{"compound": "P2TeO7", "space_group": "P-1, No. 2", "system": "at 600 K", "method": "r²SCAN+rVV10", "lattice thermal conductivity [W/(m K)]": 1.4, "isotopically pure lattice thermal conductivity [W/(m K)]": 1.4, "lattice thermal conductivity in 100 nm grains [W/(m K)]": 1.4, "lattice thermal diffusivity [mm²/s]": 0.53, "isochoric heat capacity [MJ/(m³ K)]": 2.73, "heat capacity weighted anharmonic linewidth percent of frequency": 6.1}